First-principles data

We ran WC on Cd2Mg2TeSe3 (#8) and found that its electron band mass is 0.13 mₑ.
We ran PBEsol on KPbF3 (Pm-3m) and found that its electron band mass is 0.77 mₑ.
When LuKO2 (#194) is calculated with r²SCAN, the electron band mass is 0.42 mₑ.
When C28H12F4N4O2S2 (#2) (under 4 GPa pressure) is calculated with r2SCAN+D3(BJ)-ATM (remark: doubtful), the electron band mass is 1.26 mₑ.
When C15H7Cl2N4O2 (#14) (under 2 GPa pressure) is calculated with LDA, the electron band mass is 0.76 mₑ.
We ran mTASK on double perovskite TaLa2NaO6 and found that its electron band mass is 2.82 mₑ.
We ran PBEsol on CdNa2SiSeS3 (#36) and found that its electron band mass is 0.26 mₑ.
When AgCa2LiCl6 (#146) is calculated with HSE06, the electron band mass is 0.48 mₑ.